{"compound": "BiSbSTe2", "system": "sheet, two layers, parallel, Te over Sb", "method": "HSE06@PBE", "remark": "doubtful", "electron affinity [eV]": 4.12}
{"compound": "ordered Hf1.5Zr1.5O", "space_group": "P312", "system": "superlattice with 2/2 periodicity", "method": "DFT (PBEsol)", "calculated band gap [eV]": 0.00}
{"compound": "CoCu", "space_group": "P4/nmm", "system": "superlattice with 2/2 periodicity", "method": "DFT (PBE)", "resistivity times mean free path, ρλ (mean over directions) [10⁻¹⁶ Ω m²]": 6.897, "resistivity times mean free path, ρλ (in the basal plane) [10⁻¹⁶ Ω m²]": 6.164, "resistivity times mean free path, ρλ (along c) [10⁻¹⁶ Ω m²]": 9.052}
{"compound": "Ni2BC", "space_group": "Pmma", "system": "superlattice with 1/1 periodicity", "method": "MACE-MPA-0 (machine-learned potential)", "volume [Å³/atom]": 7.8}
{"compound": "HfSTe", "system": "sheet", "method": "rSCAN", "work function [eV]": 4.75}
{"compound": "PdBrCl", "space_group": "R3m", "system": "superlattice with 1/1 periodicity", "method": "r2SCAN+rVV10", "volume [Å³/atom]": 22.0}
{"compound": "MnFe3Pt2Co2", "space_group": "Amm2", "method": "DFT (LDA)", "remark": "doubtful: it includes the strain energy of another functional's geometry", "formation energy [eV/atom]": 0.02}
{"compound": "In2AlAs3", "space_group": "P3m1", "method": "GW (G0W0@PBEsol)", "calculated band gap [eV]": 0.80}
{"compound": "Hf2MoWN4", "space_group": "P-6m2", "system": "1 + 1 superlattice", "method": "DFT (PBEsol)", "calculated band gap [eV]": 0.00}
{"compound": "BaCaNCl", "space_group": "R3m", "method": "DFT (PBE)", "formation energy [eV/atom]": -1.42}
{"compound": "Bi2S3", "system": "two-dimensional structure, bilayer, 180° twist, S on top of Bi", "method": "SCAN", "ionization potential [eV]": 6.36}
{"compound": "WMo2", "space_group": "Fmmm", "method": "DFT (r2SCAN)", "formation energy [eV/atom]": 0.00}